Calculated properties

Compound  Space group  Functional  Remark  Relative energy vs. P$\bar{6}$ ordering [meV/atom]
Zr$_6$CoAlSb  P$\bar{6}$2c  PBE  doubtful: it includes the strain energy of another functional's geometry  2.214